Simulation summary

At the DFT (LDA) level, Ni$_{4}$SrP$_{2}$ (P4$_{2}$/mnm) shows a calculated bandgap of 0.0 eV.
According to DFT (r2SCAN), the (11-20) surface of BaMgAgGa (R3m) (9.4 Å film) has a calculated bandgap of 0.0 eV.
According to hybrid DFT (HSE06), the (11-20) surface of PtPdAgB (R3m) (4.6 Å film) has a calculated bandgap of 0.0 eV.
According to vdW-DF-cx, Pt$_{2}$Rh$_{3}$RuIr (Cm) has a calculated bandgap of 0.0 eV.
According to HSE06+D3, a sheet of TlOCl (Pmmn) (1 layer) has a calculated bandgap of 2.3 eV.
At the hybrid DFT (HSE06) level, the (100) surface of V5Al (Cmmm) (6.4 Å film) shows a calculated bandgap of 0.0 eV.
According to DFT-PBEsol, HgCdMg$_{4}$Se$_{6}$ (P1) has a calculated bandgap of 1.5 eV.
According to hybrid DFT (HSE06), ordered Mg$_{0.4}$Cd$_{0.6}$Se$_{0.2}$Te$_{0.8}$ (R3m) has a calculated bandgap of 1.5 eV.